Within r2SCAN, H_i in amorphous InGaZnO4 with a low mass density of 5.24 g/cm³ (average over sites) (remark: a learned potential made the glass; not checked against measurements) is found to have a lowest single-hop oxygen-to-oxygen proton migration barrier, charge +1 of 0.72 eV. CoCp(CO) adsorbed on Al/Co-terminated CoAl(110) was studied in rev-vdW-DF2, where its smallest bond length between Co of the adsorbate and Al of the surface equals 2.38 Å, its shortest Co_ads–Co_surf distance equals 2.56 Å, its smallest bond length between C of the adsorbate and Co of the surface equals 1.89 Å, its smallest bond length between C of the adsorbate and Al of the surface equals 2.26 Å, its smallest bond length between O of the adsorbate and Co of the surface equals 2.07 Å and its longest Co-C bond length in the adsorbate equals 2.12 Å. wurtzite Al0.75Sc0.25N with Zr on 12.5% of the cation sites and compensating vacancies on 4.17% of the cation sites (stress-free, one quasi-random Al28Sc12Zr6N48 cell, uniform polarization reversal through the layered hexagonal structure) was studied in r²SCAN+rVV10 (remark: not checked against measurements), where its energy barrier for polarization reversal equals 77.8 meV per formula unit, its energy difference between the reversed and initial states at fixed dopant positions equals 30.4 meV per formula unit and its switched charge density along c divided by two (P_s) equals 90.4 μC/cm². Y- and F-doped o-ZrO2 (Pca2₁), Y on 12.5% of cation sites and F on 6.25% of anion sites (unstressed, one Zr28Y4O60F4 SQS, uniform polarization inversion, polar → tetragonal → reversed polar) was studied in HSE06 on r²SCAN+rVV10 geometries (remark: not checked against measurements; the tetragonal structure is distorted), where its energy barrier for polarization reversal equals 44.0 meV per formula unit. Within PBEsol + Boltzmann transport with a constant mean free path, hexagonal Bi2S6Ta3 (No. 193) (r2SCAN-optimized geometry) (remark: the same calculation in r2SCAN missed its lab check) is found to have a 295 K Hall concentration (unsigned, from the mean Hall coefficient) of 0.397 ×10²² cm⁻³ and a carrier Hall mobility normalised to a mean free path of 1 nm at 295 K of 4.37 cm2/V·s. Within transition-state theory on r²SCAN+rVV10, the reaction [C4H7O]* + MoCl5 → Cl* + [C4H7O]MoCl4* at a full inhibitor layer of butanal (bound by butanal → C4H7O* + ½ H2; 3.8 per nm²) on clean Ru(0001) surface (supercell area 1.57 nm², p_gas = 10 Pa) (remark: not checked against measurements; from a constrained structure, not a true saddle; the rate leaves out the wait in a deeper state, so may be far too fast; the top may be a constrained point on the way into the layer; with estimated vibrations) is found to have a log10 k_r (reverse reaction, k_r in s⁻¹) at 400 °C of -2.3 and a decadic logarithm of the reaction probability per incident molecule at 400 °C of 0.0. the gas-phase dissociative electron attachment e⁻ + GaMe(NHMe) → GaMe + NHMe⁻ was studied in r²SCAN-D4//ωB97X-D3(BJ) (remark: not checked against measurements), where its thermochemical reaction threshold ΔE(0 K) equals 1.60 eV. The etch step (*O)2SiF2 + CHF3(g) → (*O)SiF3 + *OCHF2 (CHF3 breaking the Si-O back bond) on amorphous SiO2 surface with 4.1 fluorine atoms per square nanometer (cleavage of the 1.61 Å bond of the Si initially coordinated by F at 1.56 and 1.58 Å and O at 1.60 and 1.61 Å, cell area 1.45 nm²) was studied in r²SCAN+rVV10 (remark: one patch of a glass that a learned potential made; one site of one small amorphous model; the surface is metastable, as it has a lower form; so low a frequency is only rough), where its lower bound on the imaginary frequency of the transition state equals 175 cm^-1. Within r²SCAN+rVV10, HfI4 adsorbed on β-Si3N4(0001) with 6.0 F and 6.0 NH per nm² (coverage 0.67 per nm², intact) is found to have an energy cost of deforming the surface to its adsorbed geometry of 0.01 eV, an adsorbate contribution to the deformation energy of 0.03 eV, an E_int between the deformed adsorbate and surface of -0.62 eV, a nonlocal dispersion component of E_ads of -0.46 eV, a change in vibrational zero-point energy (ZPE) due to adsorption of 0.01 eV and a highest normal-mode wavenumber of the adsorbate in the harmonic approximation of 219 cm^-1. The reaction Hf(NMe2)4 → C8H23HfN4* + H* (by C-H scission; Hf(NMe2)4 = tetrakis(dimethylamido)hafnium) at a full inhibitor layer of bis(dimethylamino)dimethylsilane (bound by SiMe2(NMe2)2 → SiC6H17N2* + ½ H2; 2.0 per nm²) on clean Mo(110) surface (supercell area of 1.54 nm²) was studied in optB88-vdW//r²SCAN+rVV10 (remark: not checked against measurements; a product has no bond to the surface, and might desorb; the inhibitors move aside, over an unknown barrier), where its reaction energy from the separated reactants to the adsorbed products equals 0.09 eV. Within LAK on r²SCAN geometries, an H atom (neighbours Zn at 1.76 Å (which has 3 O), In at 1.97 Å (5 O); nearest O at 2.72 and 2.75 Å) at an O vacancy holding one H (charge +1; as H on metal; the missing O was bonded to 1 In and 3 Zn; nearest metals Zn at 1.7 Å, In at 2.2 Å, Zn at 2.4 Å, Zn at 2.5 Å and In at 3.3 Å) in a-InZnO (In:Zn = 1:1) (remark: such values missed their lab check, which had only other elements; a learned potential made the glass) is found to have a ²H quadrupole coupling constant C_Q of 0.055 MHz and a quadrupolar asymmetry parameter η_Q of 0.17. Bis(tert-butylimido)bis(dimethylamido)molybdenum adsorbed on bare C54-TiSi2(001) (1.57 nm² cell) was studied in rev-vdW-DF2//r²SCAN+rVV10 (remark: not checked against measurements; includes a rearrangement of the surface; the adsorbed molecule has a nearly broken bond; the slab has a lower form), where its molecular adsorption energy (negative if bound) equals -3.39 eV. Ta- and N-doped o-ZrO2 (Pca2₁), Ta on 6.25% of cation sites and N on 3.12% of anion sites (unstressed, disorder represented by a single Zr30Ta2O62N2 quasirandom cell) was studied in r2SCAN (remark: not checked against measurements), where its ⟨ε_∞⟩ equals 5.19. orthorhombic Pca2₁ HfO2 ((011) film, ε_biax = +3%, homogeneous ferroelectric switching, layer-swapping path (polar to spacer, spacer to polar)) was studied in HSE06 on r²SCAN+rVV10 geometries (remark: not checked against measurements; may be too low, as this method's own top may lie elsewhere), where its energy barrier for polarization reversal equals 24.2 meV per formula unit. Within scalar-relativistic Hartree-Fock, an isolated Zn⁰–Ba⁰ atom pair (lowest potential curve found, separated-atom asymptote set to zero) (remark: not checked against measurements) is found to have an E_int at R = 2.2 Å of 4.205 eV, an E_int at R = 2.4 Å of 2.612 eV, an E_int at R = 2.6 Å of 1.597 eV, an E_int at R = 2.8 Å of 1.008 eV, an E_int at R = 3 Å of 0.696 eV and an E_int at R = 3.25 Å of 0.548 eV. An O atom (bonded to 1 In, 1 Ga and 2 Zn; 2.93 Å from the defect) at an O vacancy (charge +2; the missing O was bonded to 1 In, 2 Ga and 1 Zn; nearest metals Zn at 2.3 Å, In at 2.6 Å, Ga at 2.8 Å, Ga at 2.9 Å and Ga at 3.1 Å) in amorphous 1:3:6 indium-gallium-zinc oxide was studied in r2SCAN (remark: not checked against measurements; a learned potential made the glass; without the cell's charged background, about 0.2 eV higher per unit of positive charge; with the core hole its sign may differ), where its O 1s XPS binding energy shift (initial-state approximation) referenced to the mean of all O sites in the defect-free film equals 0.87 eV and its initial-state O 1s core-level binding energy shift relative to the same atom in the defect-free structure equals 0.12 eV. Within r2SCAN, Y on In's site in bixbyite In2O3 (Ia-3) (in its lowest form at each charge) (remark: not checked against measurements) is found to have a P_min (q = 0), lowest principal value of the elastic dipole tensor P_ij (P > 0 for expansion) of 3.4 eV, a middle principal value of the elastic dipole tensor P_ij at q = 0 (positive = expands the crystal) of 5.2 eV and a highest principal component of the elastic dipole tensor, P_max (charge state 0, positive for expansion of the host) of 6.1 eV. Within harmonic transition-state theory on rev-vdW-DF2, Ru(C2H5)Cl(CO)3* → RuCl(CO)3* + C2H5* on Al-terminated RuAl(100) (remark: this method missed its lab check on barriers) is found to have a lg(k_fwd/s⁻¹) at 200 °C of 7.4, a lg(k_fwd/s⁻¹) at 300 °C of 8.6, a lg(k_fwd/s⁻¹) at 400 °C of 9.4 and a log₁₀(k_−1/s⁻¹), reverse step, per site with θ = 1 for each reacting adsorbate, T = 300 °C of 0.9. The ligand transfer F* + SiCl4 → Cl* + SiFCl3, which hands Cl to a top La atom (originally bonded to 9 F; already with 2 Cl in place of as many F) on LaF3 (0001) (cell area 1.33 nm²) was studied in rev-vdW-DF2//r²SCAN+rVV10 (remark: r2SCAN+rVV10 missed its lab check on barriers; a higher saddle may lie on the way; other bonds change too), where its energy barrier from the adsorbed state equals 0.70 eV, its E_TS relative to the separated reactants equals 0.19 eV, its reverse barrier height referenced to the adsorbed products equals 1.19 eV and its max_(i<j) (E_j − E_i) along the reaction path, including desorption equals 0.70 eV. Within r2SCAN, an In atom (bonded to 6 O; 3.65 Å from the defect) at interstitial H (charge -1; as a hydroxyl; nearest metals In at 2.6 Å, In at 2.6 Å, Zn at 2.7 Å, Zn at 2.8 Å and Zn at 3.0 Å) in amorphous 2:1:2 indium-gallium-zinc oxide (remark: not checked against measurements; a learned potential made the glass; it may ionize in a larger cell; metals trap two of the electrons, and in HSE06 such forms are almost never as stable as charge +1; includes a lasting rearrangement of the glass; without the cell's charged background, about 0.2 eV higher per unit of positive charge; with the core hole its sign may differ) is found to have an In 1s XPS binding energy shift (initial-state approximation) referenced to the mean of all In sites in the defect-free film of 0.00 eV and an initial-state In 1s core-level binding energy shift relative to the same atom in the defect-free structure of 0.39 eV. Within r²SCAN+rVV10, Ir on free-standing 1L h-BN with a V_B whose 3 under-coordinated rim atoms are replaced by O (remark: this method missed its lab check) is found to have a −ΔE_ads at the most stable site, relative to the free atom of 1.52 eV, a transition-state energy for penetration relative to the free atom of 0.35 eV, an adsorption energy at the most stable site relative to bulk Ir, negative if more stable than the bulk of 6.07 eV, an energy at the through-sheet saddle point with respect to bulk iridium of 7.93 eV, a ΔE_min (ref. adatom on pristine sheet) of -0.45 eV and a relative energy of the pass-through transition state (zero: adatom on pristine sheet) of 1.41 eV. Within DD-RSH-CAM, interstitial Au in MgO (Fm-3m) (remark: a further charge may be stable; a lower state may be missing; this method missed its lab check) is found to have a maximum stable charge state of 3 e. Within r2SCAN, Be-substituted wurtzite Al0.67Sc0.33N, 18.8% on cation sites, with 6.25% of N sites vacant to compensate (unstressed, disorder represented by a single Al23Sc16Be9N45 quasirandom cell) is found to have a piezoelectrically stiffened longitudinal sound velocity along the c axis of 8.43 km s⁻¹. Within r²SCAN+rVV10, the reaction I(g) → I(surface) on initially clean Ir(111) after adsorption of 7.9 I atoms per nm² (cell area 0.76 nm²) (remark: this method missed its lab check) is found to have a ΔE_r averaged over coverage from 0 to this value of -2.55 eV.